{"formula": "AgMg2InS4", "sg": "I-42m", "case": "silver-on-magnesium antisite defect, in the growth that favours it most", "xc": "r2SCAN with HSE06 band edges", "energy of formation for net charge 0 with the electron chemical potential at the VBM [eV]": 0.69, "energy of formation for net charge -1 with the electron chemical potential at the VBM [eV]": 1.83}
{"formula": "Ti3O3N2", "sg": "Cm", "case": "oxygen-on-nitrogen antisite defect, site 2a at 0.82 0 0.06, in equilibrium with the phases into which the crystal would decompose", "xc": "r2SCAN with HSE06 band edges", "remark": "further charges may be stable", "energy of formation for net charge +1 with the electron chemical potential at the VBM [eV]": -2.42}
{"formula": "Y4GeO8", "sg": "Pnma", "case": "germanium-on-yttrium antisite defect, site 8d at 0.1 0.01 0.53, in the growth that favours it most", "xc": "r2SCAN with HSE06 band edges", "energy of formation for net charge +1 with the electron chemical potential at the VBM [eV]": -1.23, "energy of formation for net charge 0 with the electron chemical potential at the VBM [eV]": 1.96, "energy of formation for net charge -1 with the electron chemical potential at the VBM [eV]": 4.79}
{"formula": "Cd2TeSe", "sg": "P-4m2", "case": "tellurium interstitial, in the growth that favours it most", "xc": "r2SCAN+rVV10 with HSE06 band edges", "energy of formation for net charge +2 with the electron chemical potential at the VBM [eV]": 1.30, "energy of formation for net charge +1 with the electron chemical potential at the VBM [eV]": 1.34, "energy of formation for net charge 0 with the electron chemical potential at the VBM [eV]": 1.65}
{"formula": "Cu2ZnSiSe2S2", "sg": "C2", "case": "Co on Zn's site, in the growth that favours it most", "xc": "r2SCAN with HSE06 band edges", "remark": "further charges may be stable", "energy of formation for net charge +3 with the electron chemical potential at the VBM [eV]": 1.22, "energy of formation for net charge +1 with the electron chemical potential at the VBM [eV]": 0.68, "energy of formation for net charge 0 with the electron chemical potential at the VBM [eV]": 0.41, "energy of formation for net charge -1 with the electron chemical potential at the VBM [eV]": 1.93, "energy of formation for net charge -2 with the electron chemical potential at the VBM [eV]": 4.56}
{"formula": "chalcopyrite AgInS2", "sg": "I-42d", "case": "Fe on In's site, in the growth that favours it most", "xc": "r2SCAN with HSE06 band edges", "energy of formation for net charge +1 with the electron chemical potential at the VBM [eV]": 0.51, "energy of formation for net charge 0 with the electron chemical potential at the VBM [eV]": 0.32, "energy of formation for net charge -1 with the electron chemical potential at the VBM [eV]": 1.70}
{"formula": "Sr6SeS5", "sg": "C2/m", "case": "S vacancy, site 4g at 0 0.33 0, in the growth that favours it most", "xc": "r2SCAN+rVV10 with HSE06 band edges", "remark": "further charges may be stable", "energy of formation for net charge +2 with the electron chemical potential at the VBM [eV]": -3.95, "energy of formation for net charge +1 with the electron chemical potential at the VBM [eV]": -2.38, "energy of formation for net charge 0 with the electron chemical potential at the VBM [eV]": 0.48}
{"formula": "Ca3MgO4", "sg": "Cmmm", "case": "Al on Mg's site, in the growth that favours it most", "xc": "r2SCAN with HSE06 band edges", "energy of formation for net charge +1 with the electron chemical potential at the VBM [eV]": -2.99, "energy of formation for net charge -1 with the electron chemical potential at the VBM [eV]": 7.59}